First-principles data

Q: What does r2SCAN give for PtGeSeTe (space group P4/mmm) (remark: doubtful)?
A: The electronic density of states near the Fermi level (within about 0.2 eV) is 0.356 states/eV per atom.

Task: estimate the r2SCAN result for Ti3IrSi4 (space group Pm, no. 6) (uniaxial strain ∥ [100]: -1.5%).
Answer: electronic density of states near the Fermi level (within about 0.2 eV) 0.534 states/eV per atom, total energy per atom referenced to zero strain 2.421 meV per atom and uniaxial stress σ (positive in tension) -3.450 GPa